Computed values

When Co4GeMn3 (#139) (transition: Curie) is calculated with r2SCAN linear response, Monte Carlo, the Curie temperature from linear response is 888 K.